{"compound": "monoclinic hafnium(IV) oxide", "system": "substitutional Ca impurity at the Hf site complexed with a substitutional S impurity at the O site, charge -1, spin 1/2, on the O site with 3 Hf at a mean 2.08 Å, about C1 symmetry, nucleus: O with 3 Hf at 2.05 to 2.25 Å and 1 S at 2.35 Å, 2.35 Å from the atom with the most spin", "method": "HSE06", "remark": "this charge is never the stable one", "isotropic ¹⁷O hyperfine coupling a [MHz]": -56.6, "axial ¹⁷O hyperfine coupling b (A∥ = a + 2b) [MHz]": -45.1, "quadrupole coupling eQVzz/h of ¹⁷O [MHz]": -2.86, "field-gradient asymmetry η": 0.31, "net spin on the atom (in its Voronoi cell) [electrons]": 0.267, "net s spin on the atom (in its PAW sphere) [electrons]": 0.008}